[rev-vdW-DF2] Hf(OtBu)4 adsorbed on bare Ru(0001), molecular adsorption, coverage 0.63 nm⁻²: shortest adsorbate–surface Hf–Ru distance = 2.61 Å